Calculations on an Ir_{Si} center in zinc-blende SiC (3C polytype, charge 0, spin 1/2, about Cs symmetry, nucleus: C with 4 Si at 1.88 to 1.89 Å, 4.77 Å from the atom with the most spin, mean of 2 alike, the 4th highest in isotropic coupling's size of 4 such) with DD-PBE0 on HSE06 geometries (remark: probably depends on the cell's size) yield an isotropic ¹³C hyperfine coupling a of 11.1 MHz, an axial ¹³C hyperfine coupling b (A∥ = a + 2b) of 0.63 MHz and a net spin on the atom (in its Voronoi cell) of 0.007 electrons.